DFT results

alpha-Zn2V2O7, (111)-oriented surface, O termination above O, O and ZnV2O by r²SCAN -> surface energy γ 0.71 J/m^2
CrNbN (P4/nmm), (001) surface, ending in N over Nb by r²SCAN -> tensile surface stress τ averaged over in-plane directions 5.0 N/m